Computed values

We ran DFT (PBEsol) on InGaO3 [Cm, #8] (remark: doubtful) and found that its hole mass (harmonic mean over directions) is 5.371 m_e.